crystal; space group; system; functional; remark; result
Ti3SiC2; P63/mmc, no. 194; Fe-for-Ti substitution, the lowest of the inequivalent sites; RPBE on r²SCAN geometries; -; magnetic moment of Fe 1.87 μB
4H-SiC; -; Ti-for-Si substitution paired with a Ga-for-Si substitution, 4H polytype, charge 0, spin 1/2, on the hexagonal site of Si and the quasi-cubic site of Si, about Cs symmetry, nucleus: Ti with 4 C at 1.97 to 2.01 Å, part of the defect, 3.7 Å from the atom with the most spin; DD-PBE0 on HSE06 geometries; probably depends on the cell's size; net spin on the atom (in its Voronoi cell) 0.000 electrons
O_i in a-In-Ga-Zn-O (In:Ga:Zn = 1:3:6); -; at a site where it rests at charge 0 as a peroxide ion, with O bonded to Zn at 1.92 Å, Zn at 1.95 Å, Zn at 2.24 Å, and O bonded to Zn at 1.98 Å, Zn at 2.10 Å; HISS; "a learned potential made the glass; not checked against measurements, and a related check on crystals missed; one site in one model; includes a lasting rearrangement of the glass"; "transition level below conduction band (0/-2) 1.82 eV; transition level above valence band (0/-2) 1.95 eV"
corundum (Al2O3); -; Os-for-Al substitution, charge +2, spin 3/2, about C3 symmetry, nucleus: Al with 6 O at 1.84 to 1.96 Å, 3.33 Å from the atom with the most spin, mean of 3 alike; HSE06 hybrid DFT; the isotropic part lacks core polarization; "isotropic ²⁷Al hyperfine coupling a 3.40 MHz; axial ²⁷Al hyperfine coupling b (A∥ = a + 2b) 0.85 MHz"